DFT results

## paracostibite CoSbS
r2SCAN+SOC results
remark: The undoped crystal's own electrons and holes change the coefficient by 10 μV/K or more up to 10¹⁹ per cm³ at 600 K and up to 10²⁰ at 900 K, and the second set's often at heavier doping and lower temperature too. Those values, of which some even have their sign reversed, hang on the gap, and on giving electrons and holes the same relaxation time. r2SCAN usually makes a gap too narrow
undoped Seebeck coefficient (a, 300 K): -103 μV/K
undoped Seebeck coefficient (b, 300 K): -338 μV/K
undoped Seebeck coefficient (b, 600 K): -75 μV/K
undoped Seebeck coefficient (b, 900 K): -32 μV/K

## Ca3Ge2As4 (P21/c)
DFT-HSE06 results
undoped Seebeck coefficient (600 K): -106 μV/K

## Ba$_{2}$CaP$_{2}$ (P2$_{1}$/c, monoclinic)
r2SCAN+SOC results
undoped Seebeck coefficient (second, 900 K): -460 μV/K

## Cu$_{2}$HfSeS$_{2}$ (C2/m, monoclinic)
r2SCAN+SOC results
remark: The undoped crystal's own electrons and holes change the coefficient by 10 μV/K or more up to 10¹⁹ per cm³ at 900 K, and the second set's often at heavier doping and lower temperature too. Those values hang on the gap, and on giving electrons and holes the same relaxation time. r2SCAN usually makes a gap too narrow
undoped Seebeck coefficient (second, 900 K): -98 μV/K
undoped Seebeck coefficient (third, 600 K): 146 μV/K
undoped Seebeck coefficient (third, 900 K): 130 μV/K